DFT results

dissociation step *CH3NH → *CH3 + *NH on the (10-15) facet of Ru | harmonic transition-state theory on RPBE//rev-vdW-DF2 | decadic logarithm of the forward rate coefficient in s⁻¹ at 200 °C -3.0 | decadic logarithm of the forward rate coefficient in s⁻¹ at 300 °C -0.1 | decadic logarithm of the forward rate coefficient in s⁻¹ at 400 °C 1.9 | log10 of the reverse rate constant in s⁻¹ at 300 °C, per site at unit coverages -3.8
conversion of surface-bound Al(CH3)3Cl and MoOCl2 into surface-bound Al(CH3)2Cl and MoO(CH3)Cl2 on Mo(110) | harmonic transition-state theory on r2SCAN+rVV10//rev-vdW-DF2 (remark: the same calculation in rev-vdW-DF2 missed its lab check on barriers; a pose with a barely broken bond is lower; close to its periodic image, so may depend on the cell's size; a lower path, on which other bonds change too, may exist; only an estimate, as no saddle converged) | log₁₀(k1/s⁻¹), forward step, per site with θ = 1 for each adsorbed reactant, T = 200 °C 11.3 | log₁₀(k1/s⁻¹), forward step, per site with θ = 1 for each adsorbed reactant, T = 300 °C 11.1 | log₁₀(k1/s⁻¹), forward step, per site with θ = 1 for each adsorbed reactant, T = 400 °C 11.0